| Compound | Symmetry | Case | Functional | Remark | Result |
|---|---|---|---|---|---|
| Au on Si's site near the interface of pseudomorphic Si0.75Ge0.25 on Si(001) | - | 2.1 Å into the Si0.75Ge0.25 from interface 1, at a site bonded to 4 Si, Fermi level at the VBM of Si0.75Ge0.25, against fcc Au and Si | HISS | one site in one model; a hybrid's energy for a metal is a doubtful reference; not checked against measurements | E_form(q = +1) 2.05 eV; E_form(q = 0) 2.20 eV; E_form(q = -1) 2.69 eV; E_form(q = -2) 3.80 eV |
| cubic GaAs | - | Cr at the Ga position (Cr_Ga), charge 0, spin 3/2, about C3v symmetry, nucleus: As with 4 Ga at 2.45 Å, 6.25 Å from the atom with the most spin, mean of 3 alike | r2SCAN on HSE06 geometries | rough, as it's sensitive to the k-mesh | eQV_zz/h at the ⁷⁵As nucleus 4.73 MHz |
| homogeneous gas reaction in which SiHCl(CH₃)₂ and SiH₄ swap ligands to yield SiH₂ClCH₃ and SiH₃CH₃ | - | - | ωB97X-D3(BJ) | - | reaction entropy ΔSr (298 K, 1 bar) 13.7 J/(mol K); ΔZPE of reaction 2.9 kJ/mol |
| amorphous gallium zinc oxide with an atomic Ga:Zn ratio of 1:1 | - | O atom (neighbours Ga at 1.85 Å (which has 4 O), Ga at 1.86 Å (5 O), Zn at 2.00 Å (4 O); 1.65 Å from the defect) at an O vacancy (charge +2; the missing O was bonded to 2 Ga and 1 Zn; nearest metals Zn at 1.8 Å, Ga at 2.0 Å, Ga at 2.4 Å, Ga at 3.0 Å and Zn at 3.2 Å) | r2SCAN with a full core hole | such values missed their lab check; a learned potential made the glass | O K-edge absorption onset shift relative to the same atom without the defect 0.14 eV; O K-edge absorption centroid shift relative to the same atom without the defect 0.08 eV |
| hydroxylated hexagonal La2O3(0001), with 10.0 OH per nm² | - | band of the bend of OH bonded to three La (the highest in wavenumber of 4 such; one mode per cell) at the reacting site before the step O-H* + O-HfCl3* → (O)2HfCl2* + HCl (earlier: HfCl4 binds at O-H and loses Cl as HCl), 1.2 nm² cell | DFT (PBEsol) | not checked against measurements; one of several forms of this termination | infrared intensity per cell for polarization perpendicular to the surface 0.2 km/mol |
| CdMg₃Te₄ | P4̄3m | As at the Cd position (As_Cd), atomically ordered alloy | r2SCAN+rVV10 with HSE06 band edges | such peaks were too low in GaN | Eem (radiative h⁺ capture, initial charge 0) 0.82 eV |
| reaction Mo(C6H6)2(g) + 4 SiH3Cl(g) → MoSi2(s) + C6H6(g) + 2 SiCl2(g) + 3 C2H2(g) + 6 H2(g) | - | - | r2SCAN+rVV10//rev-vdW-DF2 | this method missed its lab check, putting depositions too far uphill | electronic energy change of the reaction, ΔE 7.49 eV; ΔrG at 200 °C, pi = 1 bar for every gas 2.32 eV; ΔrG at 300 °C, pi = 1 bar for every gas 1.35 eV; ΔrG at 400 °C, pi = 1 bar for every gas 0.38 eV |
| bare β-Ga2O3(010) | - | C atom (in C2H6N; bonded to 3 H and N; one of 2 alike) of the adsorbed product of the step Hf(NMe2)4 → Hf(NMe2)3* + NMe2*, coverage 0.73 per nm² | r2SCAN+rVV10 | the surface is metastable, as it has a lower form; the product may have lower forms | shortest C–H bond 1.09 Å; max. C-H bond distance 1.10 Å; d(C–N) 1.48 Å; height above the topmost non-hydrogen atom of the adsorbate-free surface 2.2 Å |
| AlRh | Pm3̄m | Ti diffusing by the vacancy mechanism, substituting for Al, as a complex with a vacant Al site | PBEsol on r2SCAN geometries | the same calculation in r2SCAN missed its lab check | Q at fixed vacancy concentration 2.69 eV |
| monoclinic ZrO₂ | P2₁/c | Pt at the Zr position (Pt_Zr), charge +2, spin 1, about C1 symmetry, nucleus: Pt with 6 O at 1.93 to 1.98 Å, part of the defect, 1.96 Å from the atom with the most spin | HSE06 hybrid DFT | transition-metal guests' couplings missed their lab check; a lower, rearranged state exists; much of the isotropic part may be the PAW potential's error; the orbital term is left out, and may be large | platinum-195 hyperfine interaction principal value of least magnitude -405 MHz; intermediate-magnitude principal value of the ¹⁹⁵Pt hyperfine tensor -482 MHz; largest-magnitude principal value of the ¹⁹⁵Pt hyperfine tensor -694 MHz; core-polarisation contribution to the ¹⁹⁵Pt Fermi-contact hyperfine constant -585 MHz |
| Cl interstitial in an amorphous In-Ga mixed oxide (In:Ga = 1:5 by moles of metal) | - | per-site values, averaged | HISS + transition-state theory with r2SCAN prefactors | a learned potential made the glass; not checked against measurements; a lower hop is often missed; one hop doesn't show how mobile it is | log10(rate/s⁻¹) of the lowest-barrier Cl hop to a new site, q = -1, T = 100 °C -5.3; log10(rate/s⁻¹) of the lowest-barrier Cl hop to a new site, q = -1, T = 250 °C -0.1; log10(rate/s⁻¹) of the lowest-barrier Cl hop to a new site, q = -1, T = 400 °C 2.8 |
| the aqueous oxidation of the Si-Si bond of SiH2F-SiH3 (a cluster model of silicon) by H2O2 with HCl | - | 3 further explicit waters, etchant at 1 mol/L, its parts already together, one-step oxidation | ωB97M-V/SMD//B3LYP-D4 | this method missed its lab check | relative electronic energy of the pre-reactive complex (separated reactants set to zero) -30.5 kJ/mol; electronic energy of the transition state relative to the separated reactants (3 Si-O bonds form, Si-Si breaks, O-O breaks and 2 H transfers) 40.1 kJ/mol; product complex (PC) electronic energy relative to infinitely separated reactants -578.6 kJ/mol |
| β-Si₃N₄(0001) with NH₂ and NH coverages of 6.0 and 6.0 nm⁻² | - | band of the scissor of NH2 bonded to Si (2 modes per cell) at the reacting site after the step N-H* + Mo(NtBu)2(NMe2)2 → N-Mo(NtBu)2(NMe2)* + HNMe2, cell area 1.5 nm² | r2SCAN+rVV10 | such values missed their lab check in r2SCAN+rVV10; the product may have lower forms | harmonic frequency ω of the band's lowest-frequency mode 1531 cm-1; ν̃_harm of the band's highest-wavenumber component 1535 cm-1 |
| two-layer CaI₂ slab with parallel orientation and AbC-AbC stacking order | - | sites labeled bottom to top, uppercase for anions and lowercase for cations | rev-vdW-DF2 | not checked against measurements; sensitive to the choice of valence shells | interlayer distance between facing atomic planes 3.412 Å |
| cubic InP | F4̄3m | pair made of an In-site vacancy and a P-on-In antisite defect (V_In–P_In), charge 0, spin 1/2, about Cs symmetry, nucleus: In with 4 P at 2.51 to 2.73 Å, 6.27 Å from the atom with the most spin, mean of 2 alike | DD-PBE0 on HSE06 geometries | a lower, rearranged state exists | Voronoi atomic spin population ρ 0.008 electrons |
| hydroxylated monoclinic HfO2(-111), with 2.3 terminal OH and 2.3 bridging OH per nm² | - | ordered monolayer of the silanetriol C12H28O3Si (O-H* + R-Si(OH)3 → O-Si(OH)2R* + H2O, R = dodecyl) | r2SCAN+rVV10 on rev-vdW-DF2 geometries | this kind of calculation missed its lab check; the silanes aren't cross-linked; at one density or more, protons moved, so the layer isn't quite the equation's product; at one density or more, includes a rearrangement of the surface | optimal packing density in terms of energy per molecule, comparing 2.29 and 4.58 2.29 molecules/nm² |
| product complex (PC) for the silylation WOF₄(g) + SiHCl₃(g) → WO(SiCl₃)F₃(g) + HF(g) | - | 2S+1 = 1 | ωB97M-V//ωB97X-D3(BJ) | not checked against measurements | enthalpy relative to the separated reactants at 298 K 88.5 kJ/mol |
| interstitial H in amorphous Sn-Zn oxide (Sn:Zn = 1:1) | - | mean over samples | HSE06 hybrid DFT | a learned potential made the glass; not checked against measurements; the RPA puts such levels lower in energy | E_CBM − ε(+1/-1) for the lowest-energy site at each q (hydride only at q = -1) -1.06 eV |
| a-InGaZnO (In:Ga:Zn = 3:2:1) | - | O atom (bonded to 2 In and 1 Ga at 1.86 to 2.13 Å), defect-free, melt-quenched sample 7 | HSE06 on r2SCAN geometries | such values missed their lab check; a learned potential made the glass | ¹⁷O quadrupolar coupling constant C_Q 5.83 MHz |
| oxygen interstitial close to the amorphous HfO₂/amorphous InGaZnO₄ interface | - | host a-InGaZnO₄, depth from interface 2: 4.5 Å, bonded neighbors: 2 O at q = +2, 1 In and 2 Zn at q = -2 | TASK | one site in one model; one charge is only metastable; the glass itself may hold the carrier; not converged with the cell's size; the same calculation in HSE06 missed its lab check | Fermi level above the amorphous InGaZnO₄ VBM at which charge states +2 and +1 have equal formation energy -0.25 eV |
| Si₂N₂O | - | recoil event initiated on the silicon sublattice, sinoite, axes c < b < a, struck atom with 3 N and 1 O bonds, 200-atom supercell at 0 K, kick tilted about 3° from [1̄00], 15° from aiming at a bonded neighbour, straight-line impact parameter 0.2 Å relative to the Si atom 3.1 Å ahead, single MD run after a 27.1 eV kick | RPBE on r2SCAN geometries | not checked against measurements | excess potential energy ΔE_pot over the pristine lattice at the trajectory's highest-energy snapshot 20.23 eV |
| rutile SnO₂ | - | pair made of Zn at the Sn position and Al at the Sn position (Zn_Sn–Al_Sn), lowest-energy configuration for each charge state | r2SCAN meta-GGA | the pair may not be bound; not checked against measurements | charge-state -3 relaxation volume, Fermi level pinned to the valence band edge -4.2 Å3; relaxation volume in charge state -3 with the Fermi level at the conduction band minimum -29.9 Å3; sensitivity of the defect formation energy to biaxial tensile strain in the (001) plane, charge state -3, electron chemical potential at the VBM 13 meV/%; linear coefficient of E_f(ε) for uniaxial stress in the [100] direction, ε > 0 in tension, charge state -3, εF at the VBM 3 meV/% |
| Cl diffusion along the Σ13 (510)[001] symmetric tilt grain boundary in bcc Mo | - | - | DFT (PBEsol) | the same calculation in r2SCAN missed its lab check | relative energy of substitutional Cl, referenced to the most stable Cl state there 0.00 eV; Cl interstitial(cy) energy relative to the Cl ground-state configuration there 0.13 eV |
| AlN(101̄0) slab with each top Al terminated by a single NH₂ and each top N by a single H | - | C atom (bonded to 3 H and N; one of 8 alike) of intact adsorbed Hf(NMe2)4, adsorbate coverage of 1.08 per nm² | HSE06 ΔSCF on r2SCAN+rVV10 geometries | its lab check passed, but had no case like this | EB(C 1s) (adsorbate-free surface E_vac = 0, calibrated to one experimental line) 289.51 eV |